First-principles data

pyrochlore yttrium pyrogermanate; r²SCAN; electronic permittivity by r2SCAN 4.08
CaK2H4 (space group I4/mmm, #139); r²SCAN; electronic permittivity by r2SCAN 2.74
RbI2O5F (space group Pc, #7); r²SCAN; electronic permittivity by r2SCAN 3.12
chalcopyrite AgGaSe2 (space group I-42d); r²SCAN; electronic permittivity by r2SCAN 7.77; vs lab value: electronic permittivity = 6.8 (chalcopyrite)
cesium silver bismuth chloride double perovskite (space group Fm-3m, #225); r²SCAN; electronic permittivity by r2SCAN 3.88
Ag2KSbS4 (space group I-42m, #121); r²SCAN; electronic permittivity by r2SCAN 5.92
YLiS2 (space group P3m1, #156); r²SCAN; electronic permittivity by r2SCAN 4.65
Na2Te (space group Fm-3m); r²SCAN; electronic permittivity by r2SCAN 3.89